Simulation summary

Within r2SCAN+rVV10, the removal of one surface atom as SiCl4(g) on Si(111), with one Cl on each top Si atom, after adsorbing 3.5 Cl per nm² (1.15 nm² cell) (remark: not checked against measurements; a rebuilt layer, which a real surface needn't reach; an upper bound) is found to have a ΔE_removal at the most favorable site found, with any ligands drawn from the surface of 1.33 eV.